Simulation summary

Compound, Space group, Case, Method, Complex binding energy (energy released on pairing) for (Ba_Hf–H_i)′ formed from Ba_Hf′′ + H_i^• [eV], Complex binding energy (energy released on pairing) for (Ba_Hf–H_i)′′′ formed from Ba_Hf′′ + H_i′ [eV]
monoclinic HfO2, P21/c, Ba on Hf's site next to interstitial H, hybrid DFT (HSE06), 0.82, 0.23